Crystal	System	Method	Remark	Excess stress per surface in the direction of the 5.06 Å cell edge (positive values tensile) [N/m]	Half the slab's total excess 2D stress perpendicular to the 5.06 Å lattice vector (tensile positive) [N/m]	Magnitude of the excess shear stress per face along the 5.06 Å cell edge [N/m]
Pca2_1 ZrO2 (101) slab in vacuum (8 cation layers)	37 Å² surface cell, each face with 1 O replaced at 2 Cl per O, polar along [001], faces identified by polarization as cut	r²SCAN+rVV10	not checked against measurements; the film left that phase as it relaxed, and what it became depends on the search	-2.26	0.59	0.03